| Compound | Space group | System | Method | Remark | Computed energy gap [eV] | observed |
|---|---|---|---|---|---|---|
| LaBa2SbO6 | Fm-3m, #225 | keeping the Ba2DySbO6 lattice | LC-ωPBE | - | 11.40 | - |
| CdCu2GeTe4 | I-42m, #121 | +2% axial strain along [001] at fixed cross-section | B1WC | - | 0.58 | - |
| Hg6TeS3Se2 | - | atomically thin sheet, biaxial strain ε∥ = +2.4% | DFT-PBEsol | - | 0.42 | - |
| NaCuIn2Se4 | I-42m | - | hybrid DFT (HSE06) | - | 1.08 | - |
| ordered Mg0.6Hg0.4S0.2Te0.8 | R3m, #160 | [1-100] axis strained uniaxially by +2% | DFT-PBEsol | - | 0.28 | - |
| Sc2SSe2 | C2/m | - | CAM-B3LYP | - | 4.20 | - |
| ordered Hf0.5Zr0.5V2 | Cm, #8 | - | DFT-PBEsol | - | 0.00 | - |
| LuAP (LuAlO3) | R3m, #160 | keeping the BiAlO3 lattice | hybrid DFT (HSE06) | - | 5.02 | - |
| intermetallic TaRu5CoAl5 | I-4m2, #119 | - | rSCAN | - | 0.00 | - |
| chromium palladium phosphide (CrPdP) | P-62m, #189 | ferromagnetic alignment | DFT (LDA) | - | 0.00 | - |
| intermetallic YSn2 | Cmcm, #63 | +2.4% biaxial strain in (001), no Poisson relaxation | DFT-PBEsol | - | 0.00 | - |
| magnesium indium selenide (MgIn2Se4) | P-42m, #111 | - | mTASK | - | 2.57 | - |
| Ga3BP2Sb2 | Cm | +1.5% shear strain between [100] and [010] | DFT-PBEsol | - | 0.00 | - |
| Pb5Zn2Se2Te5 | R3m | - | DFT-PBEsol | - | 0.00 | - |
| silver gold selenide (Ag3AuSe6) | P-1, #2 | - | DFT-PBEsol | - | 0.00 | - |
| In2GeS | Pmn2_1, #31 | under 6 GPa pressure | LDA (VWN) | - | 0.00 | - |
| magnesium tantalum selenide (Mg2TaSe3) | P-3m1, #164 | - | hybrid DFT (HSE06) | - | 0.00 | - |
| plutonium monoantimonide (PuSb) | Fm-3m, #225 | +2.25% biaxial strain in (001), no Poisson relaxation | hybrid DFT (HSE06) | - | 0.00 | - |
| intermetallic MoRu | Pm-3m, #221 | - | hybrid DFT (HSE06) | - | 0.00 | Mo0.5Ru0.5 (alloy): band gap = 0 eV (a metal, no gap) |
| Mo3VS7Se | Cm, #8 | [001] axis strained uniaxially by -1% | GFN1-xTB (tight binding) | - | 0.00 | - |
| ordered MoS0.75Se0.25Te | P3m1, #156 | +3% (0001) biaxial strain | r2SCAN+rVV10 | - | 0.00 | - |
| TaTiW2Mo2 | I4/mmm | - | DFT (r2SCAN) | - | 0.00 | - |
| barium iron lead oxide (Ba2FePbO6) | Fm-3m, #225 | - | LAK | not the ground state | 0.00 | - |
| copper manganese selenide (CuMn2Se4) | Fd-3m, #227 | up-up-down-down antiferromagnetic order | hybrid DFT (HSE06) | - | 0.00 | - |
| Ga4In2SeS5 | Cm, #8 | shear strain of +3.6% between the [010] and [100] directions | HSE06+D3(BJ) | - | 1.97 | - |
| ordered PbMg0.5Zn0.5S2 | Pmm2, #25 | - | hybrid DFT (HSE06) | - | 1.34 | - |
| intermetallic Mn8Sn | I4/mmm, #139 | [001] axis strained uniaxially by +2% | r2SCAN+SOC | - | 0.00 | - |
| guanajuatite (bismuth selenide) | - | shear strain of +2.25% between the [010] and [001] directions | rev-vdW-DF2 | - | 0.93 | unstrained Bi2Se3 (tetradymite, R-3m): band gap = 0.27 eV (298 K) |
| ordered Mg0.5Zn0.5O | Cm, #8 | - | HSE06@PBE | - | 3.65 | Mg0.5Zn0.5O (alloy): band gap = 4.5 eV (film) |
| intermetallic CoNb6 | I4/mmm, #139 | [001] axis strained uniaxially by +0.75% | WC | - | 0.00 | - |
| Pb2Sr3Ba3SbGe3 | C2, #5 | +2% (010) biaxial strain | MS-B86bl | - | 0.00 | - |
| intermetallic MoPt7 | P-6m2, #187 | - | hybrid DFT (HSE06) | - | 0.00 | - |